First-principles data

According to r2SCAN meta-GGA, Zr2Pd3Al (space group P63/mmc) has a reflectivity for light of wavelength 450 nm of 58 %, a reflectivity for light of wavelength 550 nm of 56 %, a reflectivity for light of wavelength 633 nm of 57 % and a reflectivity for light of wavelength 650 nm of 59 %.
According to r2SCAN meta-GGA, La₆CoGa₂ (space group P6̄2m, #189) has a reflectivity for light of wavelength 450 nm of 62 %, a reflectivity for light of wavelength 550 nm of 64 %, a reflectivity for light of wavelength 633 nm of 65 % and a reflectivity for light of wavelength 650 nm of 64 %.
According to r2SCAN meta-GGA, Ga₇Al (space group Fm3̄m, #225) has a reflectivity for light of wavelength 450 nm of 94 %, a reflectivity for light of wavelength 550 nm of 95 %, a reflectivity for light of wavelength 633 nm of 94 % and a reflectivity for light of wavelength 650 nm of 94 %.
According to r2SCAN meta-GGA, Sr2AuAl7 (space group P4mm) has a reflectivity for light of wavelength 450 nm of 59 %, a reflectivity for light of wavelength 550 nm of 60 %, a reflectivity for light of wavelength 633 nm of 60 % and a reflectivity for light of wavelength 650 nm of 60 %.